{"formula": "decomposition of surface-bound (CH3)2NNH2 to surface-bound CH3N(CH2)NH2 and H on Mo(110) with 4.5 coadsorbed N(CH3)2 per nm²", "case": "surface cell area 1.12 nm²", "xc": "rev-vdW-DF2", "remark": "the barrier may be too high, as the path starts above the reactants' lowest state; the layer rearranges into a higher form than its reference, and a lower one may exist", "C-H distance in the transition state (breaking bond) [Å]": 1.42, "magnitude of the transition state's imaginary frequency (rigid slab) [cm-1]": 1036, "net Bader charge on the adsorbate in the transition state [e]": -0.34, "zero-point correction to the forward barrier [eV]": -0.16}
{"formula": "reaction CH2CHCHCH2* + O* → CH2CHCHCH* + OH* on the Rh(100) surface", "xc": "rev-vdW-DF2", "C-H distance in the transition state (breaking bond) [Å]": 1.44, "H-O distance in the transition state (forming bond) [Å]": 1.17, "magnitude of the transition state's imaginary frequency (rigid slab) [cm-1]": 1182, "net Bader charge on the adsorbate in the transition state [e]": -0.83, "zero-point correction to the forward barrier [eV]": -0.18}